Simulation summary

1. NbRh5 (Cmmm, #65), -2.4% biaxial strain parallel to (001): PET-OMAD-S (machine-learned potential) lowest zone-center optical phonon frequency (negative if imaginary) 139.0 cm^-1
2. BaIrRhO6 (P312, #149): rev-vdW-DF2 (remark: doubtful: it includes the strain energy of another functional's geometry) ΔHf -1.42 eV/atom